An ordered monolayer of the amine C18H39N (R-NH2 → RNH2*, R = octadecyl) on pristine (0001) facet of Ti was studied in BEEF-vdW on rev-vdW-DF2 geometries (remark: not checked against measurements; r2SCAN+rVV10's magnetism here may be an artefact; a small difference, which magnifies errors; at one density or more, without spin, though the layer may be magnetic), where its ΔE_rxn per additional molecule for a coverage change from 3.85 to 4.49 nm⁻² (exothermic if negative) equals -1.7 eV and its ΔE_rxn per additional molecule for a coverage change from 4.49 to 5.39 nm⁻² (exothermic if negative) equals -1.8 eV. An ordered monolayer of the phosphonic acid C10H6F17O3P (R-PO(OH)2 → RPO3* + H2, R = 1H,1H,2H,2H-perfluorodecyl) on bare Pt(111) was studied in optB88-vdW on rev-vdW-DF2 geometries (remark: not checked against measurements; a small difference, which magnifies errors), where its ΔE_rxn per additional molecule for a coverage change from 2.50 to 3.00 nm⁻² (exothermic if negative) equals -1.7 eV and its ΔE_rxn per additional molecule for a coverage change from 3.00 to 3.75 nm⁻² (exothermic if negative) equals -1.1 eV. An ordered monolayer of the thiol C11H22S (R-SH → RS* + H*, R = undec-10-enyl, H* on a surface anion) on bare rutile TiO2(110) was studied in r2SCAN+rVV10 on rev-vdW-DF2 geometries (remark: not checked against measurements; sensitive to the slab's thickness; a small difference, which magnifies errors; at one density or more, protons moved, so the layer isn't quite the equation's product), where its ΔE_rxn per additional molecule for a coverage change from 2.61 to 3.49 nm⁻² (exothermic if negative) equals -1.6 eV. Within r2SCAN+rVV10 on rev-vdW-DF2 geometries, an ordered monolayer of the alcohol C18H38O (R-OH → RO* + H*, R = octadecyl, H* on a surface anion) on rutile GeO2, clean (110) surface (remark: not checked against measurements; sensitive to the slab's thickness; a small difference, which magnifies errors; at one density or more, protons moved, so the layer isn't quite the equation's product) is found to have a ΔE_rxn per additional molecule for a coverage change from 2.80 to 3.74 nm⁻² (exothermic if negative) of -3.1 eV and a ΔE_rxn per additional molecule for a coverage change from 3.74 to 4.20 nm⁻² (exothermic if negative) of -1.4 eV.